Simulation summary

Task: estimate the rev-vdW-DF2 result for Zr on W's site beside a vacancy of Se in free-standing monolayer 2H-WSe2.
Answer: q at E_F = E_VBM + E_g/2 -1 e